Formula; Symmetry; Method; Result
Sr2Hf3S8; C2/m; M08-HX; theoretical energy band gap 4.91 eV
LaYGaAl; Amm2; PBEsol; volume per atom 25.8 Å³ per atom